Computed values

crystal, symmetry, case, method, remark, result
reaction Ta(N(CH3)2)5(g) + SiH2Cl2(g) → Ta(N(CH3)2)4(SiHCl2)(g) + HN(CH3)2(g), -, -, r²SCAN-D4//ωB97X-D3(BJ), not checked against measurements, enthalpy of the singlet transition state for step 1 of 2 relative to the separated reactants at 298 K 56.0 kJ/mol
hydrogenated amorphous silicon carbonitride (SiCN:H) with 21% H (modelled as Si46N32C26H28), -, "one H2O molecule, at one cell's bottleneck, in a ring of 10 Si, 6 C and 4 N atoms, centred 1.71 Å from the nearest atom of the undisturbed glass, closest contact H to H 1.60 Å, at the transition state", r²SCAN+rVV10, "the glass is a bond-switching model; for the intact gas, which may also react with the glass", "highest harmonic frequency of the guest (host atoms fixed) 3700 cm-1; 2nd highest harmonic normal-mode frequency of the gas species with the glass network fixed 3370 cm-1; ω_harm of the guest (3rd highest mode, fixed host) 1620 cm-1; 4th highest harmonic eigenfrequency of the guest with the glass immobilised 700 cm-1; 5th highest harmonic eigenfrequency of the guest with the glass immobilised 510 cm-1; 6th highest harmonic eigenfrequency of the guest with the glass immobilised 360 cm-1"
"In-Ga-Zn oxide (amorphous, 1:2:1 metal atomic ratio)", -, "Zn atom (neighbours O at 1.93, 2.05 and 2.31 Å; H at 1.60 Å; nearest metal Ga at 2.83 Å; 1.6 Å from the defect) at interstitial H (charge -1; as H on metal; nearest metals Zn at 1.6 Å, Zn at 1.8 Å, Zn at 2.9 Å, In at 3.3 Å and Ga at 3.5 Å)", HSE06 ΔSCF on r²SCAN geometries, "not checked against measurements; a learned potential made the glass; usually not the lowest form at this charge; includes a lasting rearrangement of the glass; without the cell's charged background, about 0.2 eV higher per unit of positive charge", Zn 2p binding energy relative to the average for zinc in the defect-free film 0.44 eV
O2 molecule at an interstitial site in amorphous InGaZnO with an In:Ga:Zn ratio of 2:1:2, -, mean of void-adjacent sites, HISS, "a learned potential made the glass; not checked against measurements, and a related check on crystals missed", (-/2-) double acceptor level below the conduction band 0.82 eV
HfO2 (polar orthorhombic Pca2₁) doped with La on 12.5% of the cation sublattice and charge-balanced by vacancies on 3.12% of O sites, -, "polar-phase (111) in-plane lattice, ε_∥ = 0%, this phase in its lowest-energy epitaxial orientation, single quasirandom Hf28La4O62 supercell", LDA, not checked against measurements, ΔE relative to the polar Pca2_1 film -0.4 meV per formula unit
vacancy of B beside O on N's site in free-standing monolayer h-BN, -, -, HSE, the conduction band edge is a weakly bound state; an unsure charge correction; such values missed their lab check, (-/2-) double acceptor level below the conduction band -0.56 eV
Ru substituting for Si at the (114)[1-10] symmetric tilt grain boundary in C11b MoSi2, -, one solute atom per 0.81 nm², r²SCAN, not checked against measurements; may not be fully relaxed; the host has moments that may be an artifact; the fracture surfaces are metastable, "Rice-Wang change in cleavage work per impurity atom (negative when embrittling), impurity at its minimum-energy site on either cleaved surface 1.34 eV; change in work of separation per area, solute in the most favourable surface site on either side of the fracture 0.26 J/m²; segregation energy at the free surface for the solute in its preferred site on either fracture surface, zero at a substitutional site in bulk MoSi2 (negative = segregates) -2.72 eV"
"the aqueous cleavage of the Ga-O bond of Ga(OH)2(H2O)-OSn(OH)3 (a cluster model of an oxide of In, Ga, Zn or Sn, such as IGZO or ITO) by oxalic acid", -, "3 further explicit waters, etchant at 1 mol/L, a path on which the metal first binds the new group", ωB97M-V/SMD//B3LYP-D4, "this method missed its lab check; includes the metal's uptake of water; the metal may hold too few waters; forms with a further bridge, which can be much lower, were left out", "complexation free energy at 25 °C (reactant complex minus separated reactants) -84.7 kJ/mol; Gibbs energy of activation Δ‡G for TS1 measured from the isolated reactants (formation of the Ga-O bond, 25 °C) -70.3 kJ/mol; G_rel of the 1st intermediate (intact bond, new metal-bound group other than H2O, T = 25 °C, referenced to separated reactants) -96.0 kJ/mol; Gibbs free energy of TS3 (Ga-O bond cleavage) relative to the separated reactants at 25 °C -85.4 kJ/mol"
"Cl atom transfer from adsorbed Al(C2H5)Cl to the Al-terminated NiAl(100) surface, leaving Al(C2H5)*", -, -, RPBE//rev-vdW-DF2, this method puts whole depositions too far uphill, Δ_rE for separately adsorbed species -0.64 eV
aminated m-HfO2(001) with 3.8 bridging NH2/nm² and 3.8 bridging OH/nm², -, "C atom (bonded to O and 2 C; one of 2 alike) of intact adsorbed acetylacetone (enol), at a coverage of 0.95/nm²", r²SCAN ΔSCF on r²SCAN+rVV10 geometries, "its lab check passed, but had no case like this; the surface is metastable, as it has a lower form; at best metastable, as a reacted form is lower; less sure, as electrons probably drifted into a level that the hole pulls down", "C 1s BE (vs. E_vac of the adsorbate-free surface, one-point calibration to experiment) 292.31 eV"
zircon-type ZrSiO4, -, C_Zr, DD-RSH-CAM, the carriers may be the host's own; a charge may not be stable, (4+/3+) transition level above the valence band 1.17 eV; (4+/3+) transition level below the conduction band 6.83 eV; (3+/+) transition level above the valence band 1.96 eV; (3+/+) transition level below the conduction band 6.04 eV
amorphous In-Ga oxide (In:Ga = 2:1), -, "Ga atom (with a share of the trapped electrons; neighbours O at 1.83, 1.86 and 1.91 Å; nearest metal In at 2.64 Å; 3.37 Å from the defect) at interstitial H (charge -1; as a hydroxyl; nearest metals In at 2.6 Å, In at 2.8 Å, In at 2.8 Å, In at 2.8 Å and Ga at 2.8 Å)", r²SCAN, "a learned potential made the glass; metals trap two of the electrons, and in HSE06 such forms are almost never as stable as charge +1; includes a lasting rearrangement of the glass", number of s electrons gained within the atom's sphere on introducing the defect 0.07
alpha-aluminium oxide, -, "(Ga_Al + Zn_Al) complex, charge +1, spin 1, about C1 symmetry, nucleus: O with 3 Al at 1.87 to 1.96 Å and 1 Zn at 1.92 Å, 2.76 Å from the atom with the most spin", DD-PBE0 on HSE06 geometries, "HSE06, which gave the structure, may spread the hole too far", ¹⁷O Fermi contact term -12.6 MHz; anisotropic ¹⁷O hyperfine coupling constant b (A∥ = a + 2b) -13.5 MHz; ¹⁷O quadrupole coupling constant -4.43 MHz; integrated spin magnetization in the atom's Voronoi volume 0.158 electrons
Al(CH3)3(ads) → Al(CH3)2(ads) + CH3(ads) on the Al-terminated (110) surface of Al3Ta at a N(CH3)2 precoverage of 3.6 nm⁻², -, 1.4 nm² of surface per periodic cell, RPBE//rev-vdW-DF2, "it may split as it lands; the saddle has no imaginary mode on a rigid slab; the layer rearranges into a higher form than its reference, and a lower one may exist; the barrier may be too low, as DFT didn't follow the whole path; the saddle is mainly another motion than the bond's breaking; the reactant is unbound in this method, so this means little", activation energy (E_a) relative to the adsorbed reactant state 1.53 eV
vacuum-separated Hf0.5Zr0.5O2 (001) slab containing 6 cation layers and constructed from the monoclinic structure (space group P21/c), -, "Hf and Zr alternating by plane, 2×1 in-plane cell, bare surfaces, substitutional Nd on Hf (2) and O vacancies (1) per 53 Å² cell, dopants in the middle of the film", LDA on r²SCAN+rVV10 geometries, not checked against measurements; its sign can depend on which middle layer the dopants took, "change with doping in E_vac(high) − E_vac(low), with high and low denoting the faces as ranked before doping -0.25 eV"
adsorbed (CH3)2NNH2 on Mo(110) with preadsorbed NH at 10.7 per nm², -, 1.12 nm² of surface per periodic cell, r²SCAN+rVV10//rev-vdW-DF2, the same calculation in rev-vdW-DF2 missed its lab check on clean surfaces; it binds differently on the clean surface, shift in adsorption energy vs. the clean surface (positive if weaker) 1.30 eV
m-zirconium oxide, -, "vanadium-for-Zr substitution, charge -1, spin 1, about C1 symmetry, nucleus: O with 2 Zr at 2.03 to 2.11 Å and 1 V at 2.05 Å, 2.05 Å from the atom with the most spin", HSE, -, ¹⁷O Fermi contact term 3.57 MHz; anisotropic ¹⁷O hyperfine coupling constant b (A∥ = a + 2b) 1.29 MHz; ¹⁷O quadrupole coupling constant -1.97 MHz; η 0.28; integrated spin magnetization in the atom's Voronoi volume 0.024 electrons; spin-up minus spin-down s occupation in the atom's PAW sphere -0.001 electrons
β-Si3N4(0001) with NH2 at 6.0 × 10¹⁴ cm⁻² and NH at 6.0 × 10¹⁴ cm⁻², -, "reaction N-H* + BMe3 → N-BMe2* + CH4 (first ligand exchange), calculated in a cell of 1.50 square nanometers", transition-state theory on r²SCAN+rVV10, this method missed its lab check on barriers, "log10 reaction rate (s⁻¹ per free site, from the gas, 1 Torr, 100 °C) -9.6; log10 reaction rate (s⁻¹ per free site, from the gas, 1 Torr, 200 °C) -7.7; log10 reaction rate (s⁻¹ per free site, from the gas, 1 Torr, 300 °C) -6.5; log10 reaction rate (s⁻¹ per free site, from the gas, 1 Torr, 400 °C) -5.6; log_10 k(100 °C) for barrier crossing by the adsorbed reactant (k in s⁻¹) -5.8; log_10 k(200 °C) for barrier crossing by the adsorbed reactant (k in s⁻¹) -1.7"
V_N + F near the Si2N2O/Si(001) interface, -, "depth in Si = 0.2 Å, relative to interface 1", HSE, one site in one model; the defect moves or rebonds away from this site; not checked against measurements, "ΔE_rxn for passivation (ref. molecular F2, E_F at Si midgap, neg. = exothermic) -4.24 eV; energy of passivation by HF with elimination of 1/2 H2 (E_F midway between the Si VBM and CBM, negative if exothermic) -1.33 eV"
Ru2Al3, I4/mmm, He migration by the interstitial mechanism, RPBE on rescaled r²SCAN geometries, not checked against measurements; reaching this path from the most stable site may cost more, 3D migration energy barrier E_m without zero-point correction 1.17 eV; migration energy E_m for three-dimensional diffusion including r2SCAN ZPE 1.15 eV
CHCHC(CC)CC adsorbed on the Al/Ru termination of RuAl(110), -, -, rev-vdW-DF2, -, q_ads (Bader) -2.85 e; work function shift on adsorption at 1 adsorbate per 1.01 nm² -0.08 eV; upper end of the adsorbate's harmonic vibrational spectrum 3023 cm-1
"Si0.5Ge0.5(100)-(2×1), with one Cl on each dimer atom", -, "etch step (*Si)GeCl3 + Cl(g) → *Si• + GeCl4(g) (Cl• breaking the last Ge-Si back bond, from the Ge side; once the site has reacted with 2 Cl2), at a site where one Ge atom starts bonded to Cl at 2.17, Cl at 2.17, Cl at 2.17, Si at 2.52 Å, 1.22 nm² cell", rev-vdW-DF2//r²SCAN+rVV10, r2SCAN+rVV10 missed its lab check on barriers; includes the strain of a crowded layer; its electronic state is in doubt; one random arrangement of the alloy; semilocal DFT tends to lower or remove radicals' barriers, "activation energy of the reverse reaction, measured from the adsorbed products 3.26 eV"
InAlP2 (space group P-4m2) with 12.5% of the Al atoms replaced by Si (1.4×10²¹ cm⁻³), -, "neutral dopants arranged periodically in an ordered alloy, fixed undoped r2SCAN cell, without spin-orbit interaction", r²SCAN, not checked against measurements; the sampled k-points may miss some valleys, E_F − E_C (undoped host with the same number of electrons in jellium) 0.383 eV
the reaction CH3CH(CH3)OH* → CH3CH(CH2)OH* + H* on Ru(0001) precovered with 1.3 hfac per nm², -, "1.59 nm² cell, hfac: hexafluoroacetylacetonate", RPBE//rev-vdW-DF2, -, activation energy (E_a) relative to the adsorbed reactant state 0.86 eV
first transition state in the aqueous cleavage of the Si-N bond of Si(NH2)2(OH)-NH2 (a cluster model of silicon nitride) by two HF, -, "3 further explicit waters, etchant at 1 mol/L, its parts already together, associative path; at this point: Si-F forms", ωB97M-V/SMD//B3LYP-D4, -, Wiberg bond order between the central Si and the leaving N 0.55; net atomic charge of the silicon centre from intrinsic atomic orbitals 1.82 e; IAO charge on the leaving N -0.79 e; Si-F WBO (bond being formed) 0.10
dysprosium(III) oxide, No. 206, C_O, r²SCAN, -, Bader charge on C for defect charge state q = +6 1.98 e
"In-Ga-Zn oxide (amorphous, 2:1:3 metal atomic ratio)", -, "O atom (bonded to 1 In and 3 Zn; 3.05 Å from the defect) at an O vacancy holding one H (charge -1; as H on metal; the missing O was bonded to 1 In and 3 Zn; nearest metals Zn at 2.0 Å, Zn at 2.2 Å, In at 2.2 Å, Zn at 2.4 Å and Zn at 3.2 Å)", HSE06 on r²SCAN geometries, "such values missed their lab check; a learned potential made the glass; it may ionize in a larger cell; metals trap two of the electrons, and in HSE06 such forms are almost never as stable as charge +1", ¹⁷O quadrupolar coupling constant C_Q 2.60 MHz
amorphous In-Ga-Zn oxide (In:Ga:Zn = 4:1:1), -, "Zn atom (bonded to 5 O; 3.37 Å from the defect) at an O vacancy holding two H (charge +2; as one H on metal and a hydroxyl; the missing O was bonded to 4 In; nearest metals In at 2.1 Å, In at 2.3 Å, In at 2.5 Å, In at 2.6 Å and Ga at 3.3 Å)", r²SCAN, "not checked against measurements; a learned potential made the glass; without the cell's charged background, about 0.2 eV higher per unit of positive charge; with the core hole its sign may differ", initial-state Zn 1s core-level binding energy shift relative to the Zn average in the defect-free film -0.36 eV; initial-state Zn 1s core-level shift (CLS) from the same atom's binding energy in the pristine structure 0.03 eV
"CHCHCHCHCCHCH adsorbed on the Al/Cu-terminated (001) surface of η2-CuAl, indexed with b < c < a", -, -, rev-vdW-DF2, -, q_ads (Bader) -3.04 e; work function shift on adsorption at 1 adsorbate per 1.23 nm² -0.22 eV; upper end of the adsorbate's harmonic vibrational spectrum 2987 cm-1
zinc-blende ZnTe, -, "P_Te, charge state -1, free-carrier scattering neglected, defect concentration 1 × 10²⁰ cm⁻³", r²SCAN + T-matrix and Boltzmann transport, this method missed its lab check on dopants that give free carriers; the defect's scattering is probably a little low, average defect scattering rate of 0.5 THz phonons from the force-constant difference alone 0.017 ns⁻¹; average defect scattering rate of 1 THz phonons from the force-constant difference alone 0.56 ns⁻¹; average defect scattering rate of 1.5 THz phonons from the force-constant difference alone 8.3 ns⁻¹; average defect scattering rate of 2 THz phonons from the force-constant difference alone 26 ns⁻¹
transition state of the gas-phase protolysis MoH2(EtCp)2 + HI → MoH(EtCp)2I + H2, -, singlet reaction channel, ωB97X-D3(BJ), -, H···H distance (forming bond) 0.78 Å; Mayer bond index of the incipient H–H bond 0.78
interstitial H near the interfaces of Hf0.5Zr0.5O2 over SiO2 on Si(001), -, "3.1 Å into the amorphous Hf0.5Zr0.5O2 from interface 2, the first interface of SiO2 with Hf0.5Zr0.5O2, bonded to 1 O at charge +1, bonded to 2 Hf + 1 Zr at charge -1", HISS, one site in one model; shallow levels aren't counted, stable charge state at the Si VBM 1 e; thermodynamically stable charge state for E_F at the Si CBM -1 e